First-principles data

According to rev-vdW-DF2, the band of the bend of SiH bonded to Ge and two Si (2 modes per cell) at the reacting site after the step BH3(g) → BH2* + H* (at two bonded surface atoms (bare Ge and bare Ge)) on H-terminated Si(110) (apart from the reaction site) (1.3 nm² cell) (remark: not checked against measurements; the product may have lower forms) has an infrared intensity (per cell, field normal to the surface) of 1.6 km/mol.
According to B3LYP-D4/C-PCM, the second transition state in the aqueous oxidation of the Si-H bond of Si(OH)3-H by ClO⁻ (3 further explicit waters, etchant at 1 mol/L, multistep oxidation; at this point: H-O forms, Si-H breaks and O-Cl breaks) has a Si-H distance (bond to the leaving group) of 1.586 Å and a magnitude of the imaginary frequency of 428 cm-1.
According to r2SCAN, interstitial F next to interstitial F (F_i–F_i) in diamond-cubic germanium (at the measured lattice, charge 0, C2h symmetry, local vibrational mode: the 3rd highest of 4, shared by the defect's F and F) (remark: the cell may be too small) has a harmonic wavenumber of 338 cm-1 and a harmonic wavenumber (64-site cell, one k-point) of 342 cm-1.
According to r2SCAN+rVV10, OH adsorbed on GaN(0001), with H on three in four of the top Ga atoms (coverage 0.95 per nm², intact) (remark: a self-trapped state could be lower; the gap nearly closes, so it's sensitive to the cell and method; the slab has an unscreened polarization field; at best metastable, as a reacted form is lower in r2SCAN+rVV10; a bond of the surface opens) has a net Bader charge on the adsorbate of -0.64 e, a vacuum level shift on adsorption of 0.23 eV and a magnitude of the adsorbate's Hirshfeld spin moment of 0.03 μB.
At the r2SCAN on HSE06 geometries level, a Ge dopant on a P site (Ge_P) in zincblende gallium phosphide (charge 0, spin 1/2, about C1 symmetry, nucleus: Ge with 4 Ga at 2.38 to 2.52 Å, part of the defect and with the most spin) (remark: sensitive to the k-mesh; the isotropic part lacks core polarization) shows an isotropic ⁷³Ge hyperfine coupling a of 5.33 MHz and an axial ⁷³Ge hyperfine coupling b (A∥ = a + 2b) of -13.3 MHz.
According to HSE06, a F dopant on an O site next to a Nb dopant on a Hf site (F_O–Nb_Hf) in monoclinic hafnium oxide [P2_1/c] (charge 0, spin 1, on the O site with 3 Hf at a mean 2.08 Å, about C1 symmetry, nucleus: O with 3 Hf at 2.12 to 2.24 Å and 1 Nb at 2.21 Å, 2.21 Å from the atom with the most spin) has an isotropic ¹⁷O hyperfine coupling a of 0.29 MHz, an axial ¹⁷O hyperfine coupling b (A∥ = a + 2b) of -2.27 MHz, a quadrupole coupling eQVzz/h of ¹⁷O of -0.70 MHz, a field-gradient asymmetry η of 0.86, a net spin on the atom (in its Voronoi cell) of 0.061 electrons and a net p spin on the atom (in its PAW sphere) of 0.013 electrons.
At the r2SCAN level, a regular O atom near the interface of nitrided SiO2 on the polar faces of 4H-SiC (1.5 Å into the amorphous SiO2 from interface 2, the C face, (000-1), of 4H-SiC against nitrided SiO2, total charge +1, reaction: H in a bond of the channel → H on the interface's O) (remark: one path at one site in one model; only H's modes are counted; not checked against measurements) shows a zero-point correction to the forward barrier (with hydrogen) of -0.129 eV, a zero-point correction to the forward barrier (with deuterium) of -0.091 eV, a zero-point correction to the reverse barrier (with hydrogen) of -0.144 eV, a zero-point correction to the reverse barrier (with deuterium) of -0.102 eV, a zero-point correction to the reaction energy (with hydrogen) of 0.015 eV and a zero-point correction to the reaction energy (with deuterium) of 0.011 eV.
According to HSE06 (partly with r2SCAN force constants) + T-matrix and Boltzmann transport, a Cl dopant on a C site (Cl_C) in beta-silicon carbide (charge +2, 1 unpaired electron, no free-carrier scattering, 1e20 defects/cm³) (remark: the same calculation in r2SCAN missed its lab check on dopants that give free carriers; leaves out scattering by the defect's spin or reorientation; may not be converged in the phonon mesh; from a small supercell, whose images affect the defect strongly) has a lattice thermal conductivity at 300 K (with only the defect's mass change) of 388 W/(m K).